* gas-phase dissociative electron attachment e⁻ + TiCpF → TiF⁻ + Cp: ωB97M-V//ωB97X-D3(BJ) (remark: not checked against measurements) thermochemical threshold energy at 0 K 3.43 eV
* chlorine incorporated in place of oxygen in an amorphous oxide of In, Ga and Zn in the atomic ratio 1:2:1, parent site O, CN = 3: Ga 1.86 Å, In 2.06 Å, In 2.16 Å, Fermi level: CBM, references: ½Cl2, ½O2: HSE06 (relaxed in HSE06) (remark: a learned potential made the glass; not checked against measurements; one site in one model; may include the glass's own relaxation) formation energy (charge +1) 1.99 eV
* InGaZnO4 quenched into the amorphous state at 3 K ps⁻¹, Ga atom (bonded to 4 O; to 5 O without the defect; 1.98 Å from the defect) at an O vacancy (charge +2; the missing O was bonded to 1 Ga and 2 Zn; nearest metals Ga at 2.0 Å, Zn at 2.1 Å, Zn at 2.7 Å, Ga at 3.1 Å and Ga at 3.1 Å): r2SCAN (remark: not checked against measurements; a learned potential made the glass; the structure isn't a minimum in HSE06; includes a lasting rearrangement of the glass; without the cell's charged background, about 0.2 eV higher per unit of positive charge; with the core hole its sign may differ) initial-state Ga 1s binding-energy shift (relative to its element's mean in the defect-free film) -0.09 eV, initial-state Ga 1s binding-energy shift (relative to the same atom without the defect) -0.06 eV
* ALD surface step RhCl* + H* → Rh* + HCl* on the Al/Rh-terminated RhAl(110) slab: rev-vdW-DF2 (remark: this method missed its lab check) activation barrier from the separately adsorbed reactants 1.50 eV
* Mo(211): PBEsol work function 4.17 eV
* unsupported (-101) nanosheet comprising 8 cationic layers of m-ZrO2 (P21/c), surface cell: 2 × 1, adsorbates: none: r2SCAN+rVV10 (remark: not checked against measurements) mean cation Bader charge in cation layer 1 (counted from the surface, mean of both faces) 2.59 e, mean cation Bader charge in cation layer 2 (counted from the surface, mean of both faces) 2.66 e, mean cation Bader charge in cation layer 3 (counted from the surface, mean of both faces) 2.67 e, mean cation Bader charge in cation layer 4 (counted from the surface, mean of both faces) 2.68 e
* amorphous In3GaZn2O8 capped with amorphous Al2O3, O atom (bonded to 3 Al at 1.73 to 1.89 Å; 2.9 Å from the defect's centre; 3.2 Å into the amorphous Al2O3 from the interface) at an O vacancy with added N (charge -1; 5.3 Å into the amorphous Al2O3 from the interface) in a stack: HSE06 ΔSCF (remark: atoms' shifts narrowly missed their lab check; one small model of the interface; includes this model's interface dipole) core-level O 1s binding-energy shift (relative to the mean line inside the amorphous In3GaZn2O8 without the defect) 0.17 eV
* the reaction MoI4* + SiCl3* → MoI3* + SiCl3I* on Si-terminated Mo3Si(110): r2SCAN+rVV10//rev-vdW-DF2 (remark: this method puts whole depositions too far uphill; an adsorbed state has a lower form, perhaps behind a barrier) reaction energy (each species adsorbed separately) 0.46 eV
* gaseous MoOCl2, name: dichlorooxomolybdenum: CCSD(T)//ωB97X-D3(BJ) (remark: not checked against measurements) vertical ionization energy 9.41 eV, adiabatic ionization energy 9.20 eV, vertical electron affinity 2.01 eV, adiabatic electron affinity 2.15 eV, anion vertical detachment energy 2.19 eV
* unsupported (010) nanosheet comprising 6 cationic layers of m-Hf0.5Zr0.5O2 (P21/c), alternating planes of hafnium and zirconium, uptake of 3 H2O per 27 Å² cell on each face: LDA on r2SCAN+rVV10 geometries (remark: the same calculation in r2SCAN+rVV10 missed its lab check) surface energy (mean of both faces, relative to the crystal and free H2O at 0 K) -1.09 J/m2, energy change from the bare film (per H2O taken up, negative if favorable) -1.516 eV
* wz-CoO(0001) with 5.7 bridging OH nm⁻², as a model of the native oxide on cobalt, tetraisopropoxohafnium adsorbed, cell footprint 1.40 nm²: r2SCAN+rVV10 (remark: includes a rearrangement of the surface) change in the cell's dipole moment on adsorption (positive if its positive end points outward) -0.06 e Å, zero-point correction to the adsorption energy 0.04 eV, harmonic entropy of adsorption (250 °C, 1 bar) -277 J/(mol K)
* pair of neutral Zr and Os atoms in vacuum, lowest electronic state located, positive if the negative end points away from Os: scalar-relativistic r2SCAN dipole moment (0.8 Å apart) -1.13 D, dipole moment (0.9 Å apart) -2.74 D, dipole moment (1 Å apart) -3.13 D, dipole moment (1.1 Å apart) -3.44 D, dipole moment (1.2 Å apart) -3.43 D, dipole moment (1.3 Å apart) -3.30 D
* the aqueous cleavage of the Si-C bond of Si(CH2SiH3)F2-CH2SiH3 (a cluster model of SiC or SiCO) by water, 3 further explicit waters, in pure water, an alternative to the lowest path found, associative path: ωB97M-V/C-PCM//B3LYP-D4 (remark: this method missed its lab check) Gibbs energy barrier at 25 °C (largest rise from the reactants or any minimum reached first) 178.1 kJ/mol
* ordered Ge0.25Si0.75 (space group P-4m2), Ag_Ge center, ordered alloy: r2SCAN with HSE06 band edges (remark: less sure for a partly filled d or f shell; this method missed its lab check) transition level above valence band (0/-1) 0.63 eV, transition level below conduction band (0/-1) 0.30 eV
* clean Si(001)-(2×1) surface, band of the bend of SiH bonded to three Si (2 modes per cell) at the reacting site after the step Ge2H6(g) → Ge2H5* + H* (at neighbouring atoms of two dimers in one row (bare Si and bare Si)), cell covering 2.4 square nanometres: r2SCAN+rVV10 (remark: the product may have lower forms) harmonic wavenumber of the band's lowest mode 621 cm-1, harmonic wavenumber of the band's highest mode 636 cm-1
* CH3CH2CH2CH2 on Ir(211): rev-vdW-DF2 net Bader charge on the adsorbate -0.12 e, work function change on adsorption (one adsorbate per 1.09 nm²) -0.51 eV, highest harmonic wavenumber of the adsorbate 3005 cm-1
* isolated Ru adatom on 2 ML of pseudomorphic Ag on W(110): PBEsol (remark: the same calculation in r2SCAN+rVV10 missed its lab check on metal adatoms; the adatom is partly embedded, or the surface buckles under it; probably depends on the cell's size; the added element's arrangement is assumed) adsorption energy from the free atom (negative if bound) -3.396 eV
* Ge-H cleavage in GeH(GeH3)(OH)-H by F⁻ (Ge cluster model, aqueous), extra explicit waters: 3, etchant: 1 M, mechanism: associative: LC-ωPBE-D3(BJ)/SMD//B3LYP-D4 (remark: this method missed its lab check; the change with temperature is unreliable; rough, as its top isn't a saddle; ωB97M-V's barriers for Ge and SiGe are far above those from measured etch rates) log10 of the Eyring rate per bond in s⁻¹ (80 °C, 1 mol/L of etchant) -11.9
* rutile TiO2 with 1 Ti replaced by Al and 1 by Ta in a supercell of 8 formula units, lowest-energy arrangement considered, +2% biaxial epitaxial strain, (001) film, space group Cm, No. 8, ideal rutile axes ordered a ≤ b: PBEsol on r2SCAN+rVV10 geometries (remark: not checked against measurements) mean Born effective charge of Ti along a 5.59 e, mean Born effective charge of Ti along b 5.59 e, mean Born effective charge of Ti along c 6.91 e, mean Born effective charge of Al along a 3.57 e, mean Born effective charge of Al along b 3.57 e, mean Born effective charge of Al along c 4.26 e
* splitting of chemisorbed TaI5 into adsorbed TaI4 and an iodine adatom on Al-terminated Al3Ta(110): rev-vdW-DF2 (remark: this method missed its lab check) activation barrier from the adsorbed reactant 0.12 eV, energy of the transition state relative to the gas-phase reactant -2.57 eV
* amorphous SiO2 surface with an OH density of 4.1 nm⁻², reaction [C2H3O2]* + Hf(NMe2)4 → NMe2* + [C2H3O2]Hf(NMe2)3 (Hf(NMe2)4 = tetrakis(dimethylamido)hafnium) at a full inhibitor layer of acetic acid (bound by AcOH + OH* → C2H3O2* + H2O; 3.4 per nm²), less one molecule per cell,, lateral cell area 1.45 nm², under 10 Pa of gas: transition-state theory on HSE06-D3(BJ)//r2SCAN+rVV10 (remark: not checked against measurements; an unconfirmed saddle; one patch of a glass that a learned potential made; the slab has a lower form; with estimated vibrations) log10 of the net rate per site in s⁻¹, ignoring competing reactions (150 °C) -1.1, log10 of the net rate per site in s⁻¹, ignoring competing reactions (250 °C) -1.9, log10 of the net rate per site in s⁻¹, ignoring competing reactions (350 °C) -2.4
* cyclo[CH2CHCHCHCH2CHCHCH]/θ-CuAl2(001) (Al-terminated): optB88-vdW//rev-vdW-DF2 (remark: the same calculation in rev-vdW-DF2 missed its lab check) formation energy (against CH4(g) and H2(g)) 7.36 eV
* amorphous MoO3 with an OH density of 4.1 nm⁻², as a model of native Mo oxide, reaction Si(nPr)(OMe)3 → Si(nPr)(OMe)2* + OMe* (Si(nPr)(OMe)3 = trimethoxy(propyl)silane), lateral cell area 1.46 nm², under 10 Pa of gas: transition-state theory on rev-vdW-DF2//r2SCAN+rVV10 (remark: this method missed its lab check on sticking probabilities; from a constrained structure, not a true saddle; one patch of a glass that a learned potential made; the product can fall back, so it assumes a further step that takes 1 s; with estimated vibrations) log10 of the net rate per site in s⁻¹, ignoring competing reactions (150 °C) -2.4, log10 of the net rate per site in s⁻¹, ignoring competing reactions (250 °C) -5.0, log10 of the net rate per site in s⁻¹, ignoring competing reactions (350 °C) -6.8, log10 of the net rate per site in s⁻¹, ignoring competing reactions (450 °C) -8.1
* interstitially incorporated Al in amorphous Si4O5N2, +1 charge state, average over supercells: r2SCAN+rVV10 on r2SCAN geometries (remark: not checked against measurements; a learned potential made the glass; a lower path may be missing) barrier to migrate 10 Å from its lowest site 3.60 eV
* second transition state (TS2) in the mechanism by which HCl cleaves the In–N bond of InCl2(H2O)-NH2 (a cluster representing InN) in water, 3 further explicit waters, etchant at 1 mol/L, its parts already together, a path on which the metal first binds the new group; at this point: In-N breaks: B3LYP-D4/C-PCM In-N distance (bond to the leaving group) 3.030 Å, magnitude of the imaginary frequency 139 cm-1
* OH⁻-mediated Si–N bond breaking in the Si(NH2)(OH)2-NH2 cluster model of silicon nitride in water, extra explicit waters: 3, etchant: 1 M, mechanism: associative: LC-ωPBE-D3(BJ)/SMD//B3LYP-D4 (remark: this method missed its lab check) Gibbs energy of the reactant complex relative to the separated reactants (25 °C) 5.4 kJ/mol, Gibbs energy of the first transition state relative to the separated reactants (Si-O forms and H transfer, 25 °C) 54.3 kJ/mol, Gibbs energy of the first intermediate relative to the separated reactants (adduct, 25 °C) 29.8 kJ/mol, Gibbs energy of the second transition state relative to the separated reactants (H transfer, 25 °C) 39.0 kJ/mol, Gibbs energy of the second intermediate relative to the separated reactants (adduct, 25 °C) 14.6 kJ/mol, Gibbs energy of the third transition state relative to the separated reactants (H transfer, 25 °C) 20.6 kJ/mol
* isolated Cu adatom on 2 ML of pseudomorphic Pd on Ru(0001): r2SCAN+rVV10 (remark: this method missed its lab check on metal adatoms; the added element's arrangement is assumed) adsorption energy from the free atom (negative if bound) -3.261 eV
* CuAu-ordered GaAlAs2 (space group P-4m2), Gd on Al's site, an ordered alloy, in the growth that favours it most, with chemical potentials relative to the elements of -2.7 eV for Gd and -0.34 eV for Al: r2SCAN with HSE06 band edges (remark: the defect may not keep this charge in a larger cell; the guest's 4f shell is frozen; not checked against measurements) formation energy with Fermi level at valence band top (charge -1) 4.76 eV
* first intermediate in the aqueous oxidation of the Ge-Si bond of Ge(SiH3)(OH)2-SiH3 (a cluster model of SiGe) by HO2⁻, 3 further explicit waters, etchant at 1 mol/L, multistep oxidation; at this point: adduct: ωB97M-V/SMD//B3LYP-D4 Ge-Si Wiberg bond order (bond to the leaving group) 0.93, intrinsic atomic orbital charge on the central Ge 0.85 e, intrinsic atomic orbital charge on the leaving Si 0.41 e
* HF + SiH(OH)2(SiH3) → SiF(OH)2(SiH3) + H2 (in water), 1 mol dm⁻³ in pure water, undissociated forms, no explicit solvent: LC-ωPBE-D3(BJ)/SMD//B3LYP-D4 (remark: checked against only a few measurements; the continuum hydrates HF too weakly) Gibbs energy of reaction at 25 °C -121.4 kJ/mol
* amorphous In-Zn-O with In:Zn = 1:3, O atom (bonded to 2 In and 2 Zn; 3.10 Å from the defect) at an O vacancy holding one H (charge -1; as H on metal; the missing O was bonded to 1 In and 3 Zn; nearest metals Zn at 2.0 Å, Zn at 2.1 Å, Zn at 2.4 Å, In at 2.5 Å and Zn at 3.1 Å): LAK on r2SCAN geometries (remark: such values missed their lab check; a learned potential made the glass; it may ionize in a larger cell; metals trap two of the electrons, and in HSE06 such forms are almost never as stable as charge +1; includes a lasting rearrangement of the glass) quadrupole coupling C_Q of ¹⁷O 2.91 MHz
* pair of neutral Al and Pd atoms in vacuum, lowest-energy electronic solution found: scalar-relativistic r2SCAN highest occupied orbital energy (1.8 Å apart) -4.11 eV, highest occupied orbital energy (2 Å apart) -4.20 eV